HSE06-D3(BJ)//r²SCAN+rVV10 gives the reaction Si3H8(g) → SiH(SiH3)2* + H* (dissociative adsorption) at neighbouring atoms of two dimers in one row (bare Si and bare Si) on otherwise H-covered Si(001)-2×1 (2.36 nm² cell) (remark: not checked against measurements) an E$_{ads}$ of the unreacted molecule (negative = bound) of -0.74 eV and a reaction energy ΔE, separated reactants → product of -3.04 eV.